When HfSi2 (Cmcm) is measured, the work function is 4.51 eV (298 K). According to vdW-DF, the (001) C49 HfSi2 surface (Cmcm, #63) (3.6 Å film) has a work function of 4.13 eV.